First-principles data

formula & functional & stiffness under even strain [GPa] & binding of H2O [kJ/mol] & density [g/cm³] \\
\hline
InY[Ir(CN)$_{6}$]2 framework & PBE-D3 & 32.6 & 37.4 & 2.35 \\